MEAM (force field) predicts that tetragonal Pd3Al (I4/mmm) has a lowest optical phonon at the zone centre (negative if imaginary) of 122.4 cm⁻¹.

PBEsol predicts that tetragonal Co9ZnGa2 (P4/mmm) (-3% (001) biaxial strain) has a density of states within about 0.4 eV of the Fermi level of 1.431 states/eV per atom, a spin polarisation near the Fermi level of -70.74 %, a largest spin moment on one atom of 1.522 μB and a mean in-plane stress, positive in tension of -5.243 GPa.